isolated W_ad on Ir(111) (biaxial tension, ε = 3%) was studied in transition-state theory on PBEsol with r²SCAN+rVV10's prefactor (remark: not checked against measurements), where its k_hop per path along the easiest direction (T = 25 °C) equals 4.1 s⁻¹, its k_hop per path along the easiest direction (T = 100 °C) equals 980 s⁻¹, its k_hop per path along the easiest direction (T = 250 °C) equals 510000 s⁻¹ and its k_hop per path along the easiest direction (T = 400 °C) equals 1.6e+07 s⁻¹.
Within transition-state theory on r²SCAN+rVV10, Cu/Pt(111) (single adatom, 3% biaxial compression) (remark: not checked against measurements; the program warned about an electronic state; only a scale, as the barrier is under 3 kT) is found to have a k_hop per path along the easiest direction (T = 400 °C) of 1.6e+11 s⁻¹.
Y_1 on Rh(110) was studied in transition-state theory on RPBE with PBEsol's prefactor (remark: the same calculation in r2SCAN+rVV10 missed its lab check on barriers; only a scale, as the barrier is under 3 kT), where its k_hop per path along the easiest direction (T = 100 °C) equals 7.2e+10 s⁻¹, its k_hop per path along the easiest direction (T = 250 °C) equals 1.6e+11 s⁻¹ and its k_hop per path along the easiest direction (T = 400 °C) equals 2.4e+11 s⁻¹.